Simulation summary

With rev-vdW-DF2, we obtain for the Sn_Mo defect 4.4 Å below the Mo(110) surface a height of Sn above the clean surface's top atoms of -4.37 Å, a displacement of Sn from the lattice site of 0.00 Å, a distance from Sn to the nearest Mo of 2.80 Å, a Bader charge of Sn of -0.14 e and a largest displacement of a host atom of 0.09 Å.